First-principles data

- Y$_{2}$O$_{3}$ in the amorphous state, reaction Y-O + NH3 → Y-NH2 + H-O of one molecule with one Y-O bond, at one 2.16 Å bond picked as typical, with the attacked Y bonded to 6 O, and the leaving O to 4 Y at angles of 87°, 100° and 105° to the bond, at the transition state: r²SCAN+rVV10 (remark: a learned potential made the glass; other bonds change too; the attacked bond doesn't fully break) net atomic charge on the attacked Y (Bader) 2.18 e, Bader charge q(O) of the leaving atom -1.43 e, Bader charge q of the N from the incoming molecule -1.48 e, Bader charge q(H) of the transferred atom 0.50 e